First-principles data

Ba₂SrAu (P4/mmm), neutral Va_Au, 32-atom cell, from the pure elements by SevenNet-0 (machine-learned potential) -> defect formation enthalpy ΔH_f 1.29 eV
Ca₅Al₄ (C2/m), neutral Va_Ca (7-fold site), 36-atom cell, Al-rich by DFT-r2SCAN -> defect formation enthalpy ΔH_f 2.13 eV
SrBi₂ZrO₆ (R3), neutral Va_Zr, 40-atom cell, from the pure elements by SevenNet-0 (machine-learned potential) (remark: doubtful) -> defect formation enthalpy ΔH_f 10.66 eV
Cd₃HgZn₂Te₆ (Pm), neutral Va_Te (next to 2 Cd, 1 Hg and 1 Zn), 24-atom cell, from the pure elements by r2SCAN+rVV10 (remark: doubtful: it includes the strain energy of another functional's geometry) -> defect formation enthalpy ΔH_f 2.13 eV
ScBiS₂ (P1), neutral Va_S (site 2 of 4), 32-atom cell, from the pure elements by DFT-HSE06 (remark: doubtful: a reported test of magnetic order or of stability may not show what is said of it) -> defect formation enthalpy ΔH_f 2.22 eV
LiRuO3 (C2/m), neutral O vacancy (site 1 of 2), 30-atom cell, from the pure elements by DFT-PBEsol -> defect formation enthalpy ΔH_f 3.12 eV
Zn₂SSe (Pmm2), neutral Liᵢ, 24-atom cell, from the pure elements by DFT-PBEsol -> defect formation enthalpy ΔH_f 0.91 eV
LaY₂Lu₃O₉ (Cm), neutral Lu_Y (site 1 of 2), 30-atom cell, from the pure elements by optB88-vdW (remark: doubtful: it includes the strain energy of another functional's geometry) -> defect formation enthalpy ΔH_f 0.16 eV
Cu₄Te₂S (P2₁/m), neutral Va_Cu (site 2 of 3), 28-atom cell, from the pure elements by SG4 (remark: doubtful: it includes the strain energy of another functional's geometry) -> defect formation enthalpy ΔH_f 0.63 eV
Ga₄Al₄TeSe₇ (P3m1), neutral Va_Se (site 7 of 7), 48-atom cell, from the pure elements by SOGGA (remark: doubtful: it includes the strain energy of another functional's geometry) -> defect formation enthalpy ΔH_f 2.97 eV
SiAs, neutral Si vacancy (site 2 of 3) in a sheet, 36-atom cell, As-rich by DFT-HSE06 (remark: doubtful: it includes the strain energy of another functional's geometry) -> defect formation enthalpy ΔH_f 2.14 eV
FeCo₂PtNi₄ (Pmmm), neutral Va_Ni (next to 4 Co, 4 Fe and 4 Ni), 32-atom cell, from the pure elements by DFT-r2SCAN -> defect formation enthalpy ΔH_f 1.98 eV
Y₅Rh₂Pd (Fmmm), neutral Rhᵢ, 32-atom cell, from the pure elements by r2SCAN+rVV10 -> defect formation enthalpy ΔH_f -0.45 eV
CsRbC₂ (Pnma), neutral Va_C, 32-atom cell, from the pure elements by DFT-PBEsol -> defect formation enthalpy ΔH_f 3.29 eV
La₂ScAg (P4mm), neutral Va_Ag, 32-atom cell, from the pure elements by DFT-PBEsol -> defect formation enthalpy ΔH_f 1.29 eV
Y4SnN2S (P-6m2), neutral Y vacancy (site 1 of 2), 32-atom cell, from the pure elements by DFT-PBEsol -> defect formation enthalpy ΔH_f 3.60 eV